Calculated properties

Q: What does PET-MAD-S 1.6+D3(BJ) (machine-learned potential) give for Ga2TeSe (P63mc) (+3% biaxial strain in the (0001) plane) (remark: without LO-TO splitting)?
A: The top zone-centre optical mode is 288 cm-1.